Computed values

| formula | case | functional | remark | result |
|---|---|---|---|---|
| polar orthorhombic HfO2 (space group Pca2₁) | (011)-oriented film under -2% epitaxial (biaxial) strain, coherent switching in which polar and spacer layers interchange | LDA | not checked against measurements | switching barrier 67.9 meV per formula unit; spontaneous polarization (half the charge switched along c) 60.5 μC/cm² |
| Hf0.5Zr0.5O2:Gd (Pca2₁, 6.25% cation-site substitution, 1.56% of O sites vacant for charge balance) | (001) film, -1% biaxial strain, Hf15Zr15Gd2O63 SQS cell, homogeneous polarization switching with polar and spacer layers interchanged | GGA-PBEsol | not checked against measurements | switching barrier 48.4 meV per formula unit; energy of the reversed state relative to the start, with the dopants left in place 22.1 meV per formula unit; spontaneous polarization (half the charge switched along c) 51.6 μC/cm² |
| Mg/Si co-substituted wurtzite GaN with cation-site fractions of 12.5% Mg and 12.5% Si | zero external stress, single Ga36Mg6Si6N48 SQS cell, concerted ferroelectric switching via layered hexagonal geometry | r²SCAN | not checked against measurements | switching barrier 432.4 meV per formula unit; energy of the reversed state relative to the start, with the dopants left in place 1.7 meV per formula unit; spontaneous polarization (half the charge switched along c) 134.1 μC/cm² |
| wurtzite AlN with Zn on 12.5% of the cation sites and compensating vacancies on 4.17% of the N sites | σ = 0, Al42Zn6N46 SQS (one configuration), lowest path found for P reversal of 48 f.u., no constraint on the path | GGA-PBEsol | not checked against measurements | switching barrier 76.4 meV per formula unit |
| ZnO (wurtzite) | (0001) film, +2% biaxial strain, homogeneous polarization switching via the h-BN-like structure | HSE06 on r2SCAN+rVV10 geometries | not checked against measurements | switching barrier 190.6 meV per formula unit |
| polar orthorhombic (Pca21) HfO2 with Nb on 12.5% of the cation sites and N on 6.25% of the anion sites | cell relaxed to zero stress, single Hf28Nb4O60N4 SQS, all units switched together via the tetragonal structure | LDA | not checked against measurements; the tetragonal structure is distorted | switching barrier 79.3 meV per formula unit; energy of the reversed state relative to the start, with the dopants left in place 3.2 meV per formula unit; spontaneous polarization (half the charge switched along c) 57.8 μC/cm² |
| polar o-ZrO2 with 12.5% of the cations replaced by Ti | cell relaxed to zero stress, single Zr28Ti4O64 SQS, all units switched together via the tetragonal structure | r2SCAN+rVV10 | not checked against measurements | switching barrier 37.5 meV per formula unit; energy of the reversed state relative to the start, with the dopants left in place 3.7 meV per formula unit; spontaneous polarization (half the charge switched along c) 52.1 μC/cm² |
| polar orthorhombic (Pca21) ZrO2 with Ge on 6.25% of the cation sites | stress-free, one quasi-random Zr30Ge2O64 cell, uniform polarization reversal with the polar and spacer layers swapping roles | LDA | not checked against measurements | switching barrier 14.6 meV per formula unit; energy of the reversed state relative to the start, with the dopants left in place 0.0 meV per formula unit; spontaneous polarization (half the charge switched along c) 47.5 μC/cm² |
| ZrO2:(Ga,Nb) in the polar Pca2₁ phase, on 6.25% and 6.25% of cation sites respectively | no applied stress, one quasirandom Zr28Ga2Nb2O64 supercell, single-domain homogeneous reversal, Pbcm-mediated, O crossing from one side of the cation planes to the other | r²SCAN | not checked against measurements | switching barrier 134.5 meV per formula unit; energy of the reversed state relative to the start, with the dopants left in place 3.2 meV per formula unit; spontaneous polarization (half the charge switched along c) 75.5 μC/cm² |
| wurtzite GaN with La on 33.3% of the cation sites | (0001) film at +1% biaxial strain, one quasi-random Ga32La16N48 cell, lowest unconstrained path found for polarization reversal in 48 formula units | GGA-PBEsol | not checked against measurements; the path passes a structure below both polar states | switching barrier 23.0 meV per formula unit |
| wurtzite AlN with Mg on 8.33% of the cation sites and Ti on 8.33% of the cation sites | (0001) film at -3% biaxial strain, one quasi-random Al40Mg4Ti4N48 cell, lowest unconstrained path found for polarization reversal in 48 formula units | r²SCAN | not checked against measurements | switching barrier 86.1 meV per formula unit |
| wurtzite AlN with In on 33.3% of the cation sites | (0001) film at +1% biaxial strain, one quasi-random Al32In16N48 cell, lowest unconstrained path found for polarization reversal in 48 formula units | GGA-PBEsol | not checked against measurements | switching barrier 85.3 meV per formula unit |